First-principles data

The O-S pair (O$_{\mathrm{i}}$–S$_{\mathrm{Ge}}$) in diamond-cubic Ge [Fd-3m] (charge state +1, total spin S = 1/2, near-C1 symmetry, experimental lattice constants) was studied in HSE06, where its net spin magnetization summed over all Ge sites equals 0.91 electrons, its net spin magnetization summed over all O sites equals 0.01 electrons and its net spin magnetization summed over all S sites equals 0.08 electrons.